Hf<sub>6</sub>C<sub>5</sub> (C2/m) by r2SCAN => mean atomic volume 13.7 Å3/atom
zirconium monosilicide(0 0 1) (Pnma) by r2SCAN => work function 3.74 eV
Mn<sub>2</sub>Cr<sub>2</sub>SiB<sub>4</sub> (Immm) by r2SCAN => formation enthalpy -0.39 eV per atom
HfMgLi<sub>2</sub>O<sub>4</sub> (P2/c) by r2SCAN => modulus of rigidity 78 GPa, modulus of elasticity 191 GPa
LiAs3O8 (C2/m) by r²SCAN+rVV10 => mean atomic volume 9.1 Å3/atom
GaFe (P4/mmm) by r2SCAN => magnetic moment per atom 0.00 Bohr magnetons per atom
Pd<sub>2</sub>RuZr<sub>2</sub>(1 1 2) (I4/mmm) by r2SCAN => work function 3.98 eV
WTi<sub>3</sub>N<sub>5</sub> (Cmmm) by r2SCAN => mean surface energy of the equilibrium morphology 1.18 J/m2, surface area fraction of the dominant form on the equilibrium crystal shape 34 %, flatness of the crystal's equilibrium form 1.11, elongation ratio of the Wulff shape 1.03, ECS sphericity 0.84, formation energy ΔE<sub>f</sub> for a 5 nm crystallite -1.258 eV per atom
KTi3TaSi6As2 (Amm2) by r2SCAN => computed band-gap energy 0.00 eV
Al<sub>8</sub>NiAg<sub>7</sub>Te<sub>15</sub>I (P1) by HSEsol => magnetic moment per atom 0.00 Bohr magnetons per atom
Ru<sub>3</sub>Ta<sub>2</sub> (I4/mmm) by r2SCAN => modulus of rigidity 91 GPa, modulus of elasticity 243 GPa
WTaB<sub>2</sub>(1 1 2) (C2/m) by r2SCAN (remark: on (112), next to Ta, at a higher saddle than the lowest, with the bond at 1.23 Å) => r2SCAN saddle-point energy for N<sub>2</sub> dissociation 0.50 eV
NbGa2Al (I-4m2), (110) surface by r2SCAN => specific surface energy 1.66 J/m2
NbNa<sub>3</sub>S<sub>4</sub>(1 0 1) (P-42<sub>1</sub>c) by r²SCAN+rVV10 => ionization potential 4.93 eV
VCu<sub>2</sub>NaO<sub>4</sub> (C2/c) by r2SCAN => mean atomic volume 13.0 Å3/atom
Sn<sub>2</sub>Fe<sub>6</sub>B (P-62m) by r2SCAN => bulk modulus B<sub>0</sub> 130 GPa
AlBeF<sub>5</sub> (Pnma) by r2SCAN => magnetic moment per atom 0.00 Bohr magnetons per atom
Ba6ZrO8 (Fm-3m) by r2SCAN => formation enthalpy -2.99 eV per atom
Co3Ni2Ga4Ge2 (Immm) by r2SCAN => mean atomic volume 12.7 Å3/atom
SnMgBa (P4/nmm) by r2SCAN => modulus of rigidity 22 GPa, modulus of elasticity 55 GPa
Zr<sub>6</sub>C<sub>2</sub>N(0 0 1) (C2/m) by r2SCAN => specific surface energy 1.66 J/m2
Pt3AgSn4 (P-3m1), (10-11) surface by r2SCAN => specific surface energy 0.95 J/m2
CuPt-ordered In<sub>0.5</sub>Ga<sub>0.5</sub>As (R3m) by the study of doping limits (r²SCAN+rVV10, against HSE06's band edges) => VBM-referenced Fermi energy at the hole-doping limit -0.70 eV, upper limit of the Fermi level under n-type doping, measured down from the CBM -0.90 eV
TaLu<sub>3</sub>O<sub>7</sub> (C222<sub>1</sub>), spin-restricted by r²SCANh => formation enthalpy -3.69 eV per atom